First-principles data

gallium monoarsenide (GaAs) in F-43m, undissociated 60° dislocation, Burgers vector 1/2⟨110⟩, line along ⟨110⟩, glide plane (111), core structure: Ga core: glide set, with a 5/7 ring and a single period; As core: glide set, with a 5/7 ring and its core atoms paired along the line, dipole array with cores 20 Å apart by r2SCAN (remark: not checked against measurements) -> dislocation core energy per unit length (core radius r_c = b), average of the As and Ga cores 0.326 eV/Å, E/L (core + elastic), As/Ga core average 0.979 eV/Å, coefficient of ln(R/r_c) in the elastic energy per unit length 0.461 eV/Å, excess volume per unit length, mean of the As and Ga cores 2.0 Å³/Å
ZnTe in F-43m, Lomer edge dislocation, Burgers vector 1/2⟨110⟩, line along ⟨110⟩, glide plane (001), lowest core structure found, dipole array with cores 21 Å apart by r2SCAN (remark: not checked against measurements; depends a little on where the elastic correction puts the line; the crystal between the cell's cores is strongly sheared) -> dislocation core energy per unit length (core radius r_c = b), average of the Te and Zn cores 0.338 eV/Å
Si in Fd-3m, Frank partial of interstitial type, Burgers vector 1/3⟨111⟩, line along ⟨110⟩, fault plane (111), core structure: 5/7 ring, with every atom fourfold, dipole array with cores 19 Å apart by r2SCAN (remark: not checked against measurements) -> dislocation core energy per unit length (core radius r_c = b) 0.783 eV/Å, E_core + E_el + E_SF per unit length of dislocation 1.090 eV/Å, coefficient of ln(R/r_c) in the elastic energy per unit length 0.439 eV/Å, volume change per unit length of dislocation 0.3 Å³/Å
indium monoarsenide (InAs) in F-43m, perfect 0° (screw) dislocation, Burgers vector 1/2⟨110⟩, line along ⟨110⟩, core structure: shuffle set, in the middle of a six-membered ring, dipole array with cores 21 Å apart by r2SCAN (remark: not checked against measurements; the cell has little or no gap, so it may not be converged) -> dislocation core energy per unit length (core radius r_c = b) 0.323 eV/Å, dislocation line energy (core + elastic) 0.597 eV/Å
aluminum monophosphide (AlP) in F-43m, undissociated 60° dislocation, Burgers vector 1/2⟨110⟩, line along ⟨110⟩, glide plane (111), core structure: glide set, with a 5/7 ring and a single period, dipole array with cores 19 Å apart by r2SCAN (remark: not checked against measurements; depends a little on where the elastic correction puts the line) -> dislocation core energy per unit length (core radius r_c = b), average of the Al and P cores 0.463 eV/Å
zirconium (Zr) in P6_3/mmc, 1/3⟨11-20⟩(0001) edge dislocation, b = 1/3⟨11-20⟩, line direction ⟨1-100⟩, slip plane (0001), dislocation dipole array with core separation 27 Å by PBEsol (remark: not checked against measurements; includes a splitting whose width the cell sets) -> dislocation core energy per unit length (core radius r_c = b) 0.195 eV/Å
indium monophosphide (InP) in F-43m, 30° partial dislocation of Shockley type, Burgers vector 1/6⟨112⟩, line along ⟨110⟩, glide plane (111), core structure: glide set, with its core atoms paired along the line, dipole array with cores 20 Å apart by r2SCAN (remark: not checked against measurements) -> dislocation core energy per unit length (core radius r_c = b), average of the In and P cores 0.143 eV/Å, total energy per unit length of dislocation line, E_core + E_el + E_SF, In/P core average 0.340 eV/Å, coefficient of ln(R/r_c) in the elastic energy per unit length 0.104 eV/Å, excess volume per unit length, mean of the In and P cores 1.3 Å³/Å
vanadium metal (V) in Im-3m, screw dislocation with Burgers vector 1/2⟨111⟩, b = 1/2⟨111⟩, line direction ⟨111⟩, dislocation dipole array with core separation 22 Å by PBEsol (remark: not checked against measurements) -> dislocation core energy per unit length (core radius r_c = b) 0.130 eV/Å, dislocation line energy (core + elastic) 0.365 eV/Å, coefficient of ln(R/r_c) in the elastic energy per unit length 0.147 eV/Å, volume change per unit length of dislocation 0.6 Å³/Å
aluminium arsenide (AlAs) in F-43m, Lomer dislocation, Burgers vector 1/2⟨110⟩, line along ⟨110⟩, glide plane (001), core structure: 5/7 ring, dipole array with cores 20 Å apart by r2SCAN (remark: not checked against measurements; the crystal between the cell's cores is strongly sheared) -> dislocation core energy per unit length (core radius r_c = b), average of the Al and As cores 0.341 eV/Å, E/L (core + elastic), Al/As core average 1.139 eV/Å, coefficient of ln(R/r_c) in the elastic energy per unit length 0.517 eV/Å, excess volume per unit length, mean of the Al and As cores 2.5 Å³/Å
carbon (C) in Fd-3m, 90° partial dislocation of Shockley type, Burgers vector 1/6⟨112⟩, line along ⟨110⟩, glide plane (111), core structure: glide set, with the single-period reconstruction, dipole array with cores 12 Å apart by r2SCAN (remark: not checked against measurements) -> dislocation core energy per unit length (core radius r_c = b) 0.813 eV/Å, E_core + E_el + E_SF per unit length of dislocation 2.225 eV/Å, coefficient of ln(R/r_c) in the elastic energy per unit length 0.618 eV/Å, volume change per unit length of dislocation 0.9 Å³/Å
elemental tantalum (Ta) in Im-3m, edge dislocations with b = 1/2⟨111⟩, 1/2⟨111⟩(110) slip system, dislocation line along ⟨112⟩, dipole array with a core–core distance of 25 Å by PBEsol (remark: not checked against measurements) -> dislocation core energy per unit length (core radius r_c = b) 0.335 eV/Å, dislocation line energy (core + elastic) 1.122 eV/Å, coefficient of ln(R/r_c) in the elastic energy per unit length 0.420 eV/Å, volume change per unit length of dislocation 1.3 Å³/Å
aluminium nitride (AlN) in P6_3mc, Frank-Shockley partial with b = 1/6⟨20-23⟩, Burgers vector b = 1/6⟨2-203⟩, dislocation line ∥ ⟨11-20⟩, stacking fault plane (0001), most stable core found, periodic dipole array, core–core distance 16 Å by r2SCAN (remark: not checked against measurements) -> dislocation core energy per unit length (core radius r_c = b), average of the Al and N cores 1.630 eV/Å, total energy per unit length of dislocation line, E_core + E_el + E_SF, Al/N core average 2.500 eV/Å, coefficient of ln(R/r_c) in the elastic energy per unit length 0.814 eV/Å, excess volume per unit length, mean of the Al and N cores 1.5 Å³/Å
palladium (Pd) in Fm-3m, edge dislocations with b = 1/2⟨110⟩, 1/2⟨110⟩(111) slip system, dislocation line along ⟨112⟩, dipole array with a core–core distance of 24 Å by PBEsol (remark: not checked against measurements; includes a splitting whose width the cell sets) -> dislocation core energy per unit length (core radius r_c = b) 0.115 eV/Å
boron monoarsenide (BAs) in F-43m, perfect 0° (screw) dislocation, Burgers vector 1/2⟨110⟩, line along ⟨110⟩, core structure: shuffle set, in the middle of a six-membered ring, dipole array with cores 17 Å apart by r2SCAN (remark: not checked against measurements) -> dislocation core energy per unit length (core radius r_c = b) 0.955 eV/Å, dislocation line energy (core + elastic) 1.738 eV/Å, coefficient of ln(R/r_c) in the elastic energy per unit length 0.751 eV/Å, volume change per unit length of dislocation 1.9 Å³/Å
boron monophosphide (BP) in F-43m, Lomer dislocation, Burgers vector 1/2⟨110⟩, line along ⟨110⟩, glide plane (001), core structure: 5/7 ring, dipole array with cores 15 Å apart by r2SCAN (remark: not checked against measurements; depends a little on where the elastic correction puts the line; the crystal between the cell's cores is strongly sheared) -> dislocation core energy per unit length (core radius r_c = b), average of the B and P cores 0.383 eV/Å
Ni in Fm-3m, 1/2⟨110⟩ 60° dislocation, Burgers vector 1/2⟨110⟩, line along ⟨110⟩, glide plane (111), dipole array with cores 21 Å apart by RPBE (remark: not checked against measurements; includes a splitting whose width the cell sets) -> dislocation core energy per unit length (core radius r_c = b) 0.140 eV/Å
metallic silver (Ag) in Fm-3m, 1/2⟨110⟩ dislocation with an angle of 60° between its Burgers vector and line direction, 1/2⟨110⟩(111) slip system, dislocation line along ⟨110⟩, dipole array with a core–core distance of 25 Å by PBEsol (remark: not checked against measurements; includes a splitting whose width the cell sets) -> dislocation core energy per unit length (core radius r_c = b) 0.044 eV/Å
zinc monoselenide (ZnSe) in F-43m, 90° partial dislocation of Shockley type, b = 1/6⟨112⟩, line direction ⟨110⟩, slip plane (111), lowest-energy core found, periodic dislocation dipole, core separation 19 Å by r2SCAN (remark: not checked against measurements; a split core, whose energy depends on the cell) -> dislocation core energy per unit length (core radius r_c = b), average of the Se and Zn cores 0.262 eV/Å, total energy per unit length of dislocation line, E_core + E_el + E_SF, Se/Zn core average 0.506 eV/Å
SiC in F-43m, 30° Shockley partial, Burgers vector 1/6⟨112⟩, line along ⟨110⟩, glide plane (111), core structure: shuffle set, without the glide set's core column, dipole array with cores 14 Å apart by r2SCAN (remark: not checked against measurements; the cell has little or no gap, so it may not be converged) -> dislocation core energy per unit length (core radius r_c = b), average of the C and Si cores 1.245 eV/Å, total energy per unit length of dislocation line, E_core + E_el + E_SF, C/Si core average 1.811 eV/Å
Pt in Fm-3m, 1/2⟨110⟩ 60° dislocation, Burgers vector 1/2⟨110⟩, line along ⟨110⟩, glide plane (111), dipole array with cores 22 Å apart by PBEsol (remark: not checked against measurements; includes a splitting whose width the cell sets) -> dislocation core energy per unit length (core radius r_c = b) 0.155 eV/Å
Fe in Im-3m, ⟨100⟩ edge dislocation, Burgers vector ⟨100⟩, line along ⟨011⟩, glide plane (011), dipole array with cores 19 Å apart by RPBE (remark: not checked against measurements) -> dislocation core energy per unit length (core radius r_c = b) 0.574 eV/Å, dislocation line energy (core + elastic) 1.222 eV/Å, coefficient of ln(R/r_c) in the elastic energy per unit length 0.424 eV/Å, volume change per unit length of dislocation 5.9 Å³/Å